At the MS2 level, CsO3RbSn2 (R-3m) (shear strain of +1.2% between the [1-100] and [0001] directions) shows an electron effective mass m* of 0.32 m_e.
At the MS0 level, In2Pd3 (P-3m1) shows a calculated band-gap energy of 0.00 eV.
In the lab, CuInSe2 (chalcopyrite, I-42d) shows a band gap of 1.02 eV (300 K). According to optB88-vdW, CuInSe2 (Ima2) (Ima2 order) has a calculated band-gap energy of 0.00 eV.
According to hybrid DFT (HSE06), CuLa3PbS7 (P6_3) has a compression modulus of 47 GPa.